KScO2 (potassium scandium oxide) (No. 166), hydrogen interstitial defect, in the growth that favours it most / r²SCAN with HSE06 band edges / ΔHf (EF = E_VBM + Eg/2): 1.42 eV